Calculated properties

r²SCAN predicts that Ca2HfS4 in Cmmm has an rms displacement u_rms of Ca along [100] at T = 298 K of 0.098 Å, a u_rms(Ca) along b at 298 K of 0.105 Å, a Ca c-axis RMS displacement at 298 K of 0.086 Å, an rms displacement u_rms of Hf along [100] at T = 298 K of 0.100 Å, a u_rms(Hf) along b at 298 K of 0.080 Å and a Hf c-axis RMS displacement at 298 K of 0.081 Å.